{"formula": "[Mg(C2H4NO2)(H2O)4]⁺ in aqueous solution", "case": "octahedral, singlet, ligand bound by 1 amine N and 1 carboxyl O; ligand, in any protonation state: glycinate", "xc": "ωB97M-V/SMD//B3LYP-D4 with 12 explicit outer waters", "total intrinsic atomic orbital charge on the outer waters [e]": 0.27}
{"formula": "[Pd(C3H4N2)(OH)(H2O)2]⁺ in aqueous solution", "case": "square planar, singlet, ligand bound by 1 ring N, protonated at ring N; ligand, in any protonation state: imidazole", "xc": "ωB97M-V/SMD//B3LYP-D4 with 12 explicit outer waters", "total intrinsic atomic orbital charge on the outer waters [e]": 0.18}
{"formula": "aqueous [Ru(C6H4O2)2(H2O)2]⁻", "case": "octahedral, doublet, ligand bound by 4 phenolic O; ligand, in any protonation state: catecholate", "xc": "ωB97M-V/SMD//B3LYP-D4 with 12 explicit outer waters", "total intrinsic atomic orbital charge on the outer waters [e]": -0.24}
{"formula": "RuOF5⁻ (aq)", "case": "octahedrally coordinated, singlet spin state", "xc": "ωB97M-V/SMD//B3LYP-D4 with 12 explicit outer waters", "remark": "a closed shell was kept, though an open one is lower", "total intrinsic atomic orbital charge on the outer waters [e]": -0.12}